| Formula | Symmetry | System | experiment | Functional | Result |
|---|---|---|---|---|---|
| KMg4SbBi2 | P4/mmm | - | - | HSE06 | calculated E_g (direct) 1.226 eV |
| ordered Cd0.5Hg0.5S0.25Te0.75 | R3m | - | - | MACE-MPA-0 (machine-learned potential) | elastic stiffness constant C44 10.84 GPa; VRH Poisson's ratio 0.340; polycrystalline longitudinal elastic wave velocity v_l 2.890 km s⁻¹; v_t (polycrystal) 1.423 km s⁻¹; Debye characteristic temperature from elastic data 146.2 K |
| SrSnSeO6 | P312 | in the SrSnTeO6 lattice | - | HSE06 | calculated E_g (direct) 3.795 eV |
| YInGe2O7 | C2 | - | - | r2SCAN | low-frequency dielectric constant 10.4 |
| Sn2Sb2Te5 | Cm | - | - | r2SCAN | enthalpy of formation -0.15 eV/atom |
| HfRuRhGa | F-43m | +1.5% biaxial strain in the (001) plane | - | SCAN | atomic volume 15.1 Å3/atom |
| In5AlAs6 | P3m1 | -2.25% uniaxial strain along [1-100] | - | HSE06 | calculated band-gap energy 0.62 eV |
| ordered Cd0.4Zn0.6Se0.8Te0.2 | R3m | - | - | r2SCAN | enthalpy of formation -0.72 eV/atom |
| In8SnPb | C2/m | - | - | HSE06 | DOS within ~0.2 eV of E_F 0.398 states/eV per atom |
| NdOs2Al2B | P4/mmm | - | - | rev-vdW-DF2+U | total magnetic moment per atom 0.60 μB per atom |
| MgIn2SnAs4 | I-42m | (001) in-plane biaxial strain of +1% | - | MS2 | calculated E_g (direct) 0.419 eV |
| Zn3Al | R-3m | in the Au3Al lattice | - | HSE06 | calculated band-gap energy 0.00 eV |
| NiCu3In2 | P-3m1 | - | - | PET-OMat-S (machine-learned potential) | min. optical phonon freq. at Γ (imag. as negative) 71.11 cm-1 |
| AgSnSb | F-43m | +2.25% uniaxial strain along [001] | - | HSE06 | E_strain 2.518 meV per atom; uniaxial normal stress (compression negative) 1.085 GPa |
| Zn2SeTe | P3m1 | - | - | PBEsol | bulk elastic modulus 56 GPa |
| ordered Hf0.5Zr1.5In | P-3m1 | - | - | r2SCAN | DOS within ~0.2 eV of E_F 0.989 states/eV per atom |
| KAsF6 | R-3 | +1.5% uniaxial strain along [0001] | - | HSE06+BSE | lowest direct exciton binding energy 3.636 eV; lowest optically allowed excitonic transition energy 5.725 eV; refractive index at λ = 589 nm from the Bethe–Salpeter equation 1.474 |
| Ca3Cd2Sb4 | C2/m | - | - | HSE06 | atomic volume 29.0 Å3/atom |
| Ti2Rh | I4/mmm | (100) in-plane biaxial strain of +0.5% | unstrained Ti2Rh (phase not stated): band gap 0 eV (a metal, no gap) | LDA | calculated band-gap energy 0.00 eV |
| Ag3AlGa2O6 | C2/m | uniaxial strain ε = +1% along [001] | - | PBEsol | E_strain 0.645 meV per atom; uniaxial normal stress (compression negative) 1.806 GPa |
| Mg3Te2Se | Immm | - | - | SevenNet-0 (machine-learned potential) | atomic volume 24.7 Å3/atom |
| B3As2Sb | Imm2 | uniaxial strain ε = -1.5% along [010] | - | PBEsol | maximum first-shell bond length around boron 2.245 angstrom; average transverse strain 0.223 % |
| Mo2Ag2Cu | I4mm | +2.4% uniaxial strain along [001] | - | MACE-MPA-0 (machine-learned potential) | min. optical phonon freq. at Γ (imag. as negative) 66.67 cm-1 |
| Pt2Cu2AsPS4 | Cm | P = 8 GPa | - | r2SCAN | atomic volume 16.1 Å3/atom |